First-principles data

6-MnP4
functional: r2SCAN
shortest P–P bond length: 2.18 Å
first-neighbor distance r(Mn–P): 2.20 Å

Ca2Au3ZnGa4 (P-4m2, #115)
functional: r2SCAN
first-neighbor distance r(Au–Ga): 2.52 Å
first-neighbor distance r(Zn–Ga): 2.58 Å
first-neighbor distance r(Ca–Ga): 3.26 Å

Hf3Rh2PdGaAl2 (Amm2)
functional: r2SCAN
first-neighbor distance r(Pd–Al): 2.54 Å
first-neighbor distance r(Pd–Ga): 2.58 Å
first-neighbor distance r(Rh–Al): 2.69 Å
first-neighbor distance r(Hf–Rh): 2.75 Å

La2Au2In (P4/mbm, #127)
functional: r2SCAN
shortest Au–Au bond length: 2.92 Å
first-neighbor distance r(La–Au): 3.05 Å
first-neighbor distance r(Au–In): 3.23 Å

GdCoRu (Imma, #74)
functional: r2SCAN
first-neighbor distance r(Co–Ru): 2.59 Å
first-neighbor distance r(Gd–Co): 2.97 Å

MnRuPdAl (F-43m, #216)
functional: r2SCAN
first-neighbor distance r(Mn–Pd): 2.62 Å
first-neighbor distance r(Mn–Ru): 2.62 Å
first-neighbor distance r(Ru–Al): 2.62 Å

Sr2CuPtO6 (I4/m, #87)
functional: r2SCAN
first-neighbor distance r(Cu–O): 1.96 Å
first-neighbor distance r(Pt–O): 1.97 Å
first-neighbor distance r(Sr–O): 2.55 Å

Ta9W (P21/m, #11)
functional: r2SCAN
first-neighbor distance r(Ta–W): 2.78 Å
shortest Ta–Ta bond length: 2.82 Å

YMn3Pd12 (P4/mmm, #123)
functional: r2SCAN
first-neighbor distance r(Mn–Pd): 2.75 Å
shortest Pd–Pd bond length: 2.75 Å
first-neighbor distance r(Y–Pd): 2.80 Å

NiAu (P4/nmm, #129)
functional: r2SCAN
shortest Ni–Ni bond length: 2.39 Å
first-neighbor distance r(Ni–Au): 2.68 Å

HfFe4B4 (P42/nmc, #137)
functional: r2SCAN
shortest B–B bond length: 1.74 Å
first-neighbor distance r(Fe–B): 2.01 Å
first-neighbor distance r(Hf–Fe): 2.75 Å

Zr2Ti4Co3C3 (C2/c)
functional: r2SCAN
first-neighbor distance r(Ti–C): 2.10 Å
first-neighbor distance r(Zr–C): 2.30 Å
first-neighbor distance r(Ti–Co): 2.54 Å

ordered Rb0.5K0.5CdP (P-3m1, #164)
functional: r²SCAN+rVV10
first-neighbor distance r(Cd–P): 2.54 Å
first-neighbor distance r(K–Cd): 3.51 Å
first-neighbor distance r(Rb–P): 3.65 Å

K2EuNb6Cl18 (R-3, #148)
functional: r2SCAN
first-neighbor distance r(Nb–Cl): 2.46 Å
first-neighbor distance r(Eu–Cl): 2.87 Å
first-neighbor distance r(K–Cl): 3.34 Å

CsMnScS3 (Cmcm, #63)
functional: r²SCAN+rVV10
first-neighbor distance r(Mn–S): 2.33 Å
first-neighbor distance r(Sc–S): 2.62 Å
first-neighbor distance r(Cs–S): 3.48 Å

KCm2F8 (C2/m)
functional: r2SCAN
shortest Cm–F bond length: 2.28 Å
first-neighbor distance r(K–F): 2.79 Å